DFT results

Formula; Symmetry; System; Functional; Result
antiperovskite La3AlC; -; -; optB88-vdW; density of states N(E) averaged over approximately E_F ± 0.2 eV 0.773 states/eV per atom
Cd4SSe2Te; R3m; -; r2SCAN+SOC; density of states N(E) averaged over approximately E_F ± 0.2 eV 0.121 states/eV per atom
Pb7Si; R3m; -; AM05; density of states N(E) averaged over approximately E_F ± 0.2 eV 0.281 states/eV per atom
CaYSeS; R3m; +2.4% shear strain between [0001] and [1-100]; PBEsol; "density of states N(E) averaged over approximately E_F ± 0.2 eV 0.343 states/eV per atom; mean carrier speed at the Fermi energy 6.345 10⁵ m/s; energy relative to the unstrained structure 2.613 meV per atom; shearing stress 1.566 GPa"
Zr3Sn; Cmcm; lattice parameters set to Ti3Sn values; r2SCAN; density of states N(E) averaged over approximately E_F ± 0.2 eV 0.573 states/eV per atom
CuAl4Si; R-3m; -; rMS-RPBEl; density of states N(E) averaged over approximately E_F ± 0.2 eV 0.302 states/eV per atom
FeNbF6; Fm-3m; -; PBEsol+SOC; "density of states N(E) averaged over approximately E_F ± 0.2 eV 0.603 states/eV per atom; max. atomic spin moment m_s 3.573 μ_B; maximum on-site orbital magnetic moment (absolute value) 0.106 μ_B"
Pt5AlP; P4/mmm; -; rSCAN; density of states N(E) averaged over approximately E_F ± 0.2 eV 0.136 states/eV per atom
Sn2Si2CGe3; Amm2; under an applied pressure of 8 GPa; r2SCAN; density of states N(E) averaged over approximately E_F ± 0.2 eV 0.109 states/eV per atom
Mg2AuAg; Fm-3m; relaxed from Fm-3m; PBEsol; "density of states N(E) averaged over approximately E_F ± 0.2 eV 0.269 states/eV per atom; mean carrier speed at the Fermi energy 12.78 10⁵ m/s; free-carrier plasma energy averaged over all directions 8.237 eV; direction-averaged ρλ 9.479 10⁻¹⁶ Ω m²"
ordered VW0.5Mo0.5; Fm-3m; under an applied pressure of 6 GPa; LDA; "density of states N(E) averaged over approximately E_F ± 0.2 eV 0.626 states/eV per atom; mean carrier speed at the Fermi energy 7.020 10⁵ m/s"
LaScS2; P4/mmm; on the lattice of LaYS2; rev-vdW-DF2; "density of states N(E) averaged over approximately E_F ± 0.2 eV 0.730 states/eV per atom; mean carrier speed at the Fermi energy 5.035 10⁵ m/s"